{"compound": "CrGeO₄", "space_group": "No. 109", "method": "HSE06", "theoretical minimum vertical gap between the valence and conduction bands [eV]": 1.25, "density ρ [g cm⁻³]": 5.63}
{"compound": "CuFeF7", "space_group": "P-1", "method": "r²SCAN", "theoretical minimum vertical gap between the valence and conduction bands [eV]": 0.25}
{"compound": "rutile germanium dioxide", "space_group": "No. 136", "measured": "band gap 4.68 eV (rutile)", "method": "HSE06", "theoretical minimum vertical gap between the valence and conduction bands [eV]": 3.81}
{"compound": "Cs₂HgPdCl₆", "space_group": "No. 139", "method": "HSE06", "theoretical minimum vertical gap between the valence and conduction bands [eV]": 3.05, "density ρ [g cm⁻³]": 4.09, "E_hull (compound itself excluded from the hull) [meV/atom]": 6}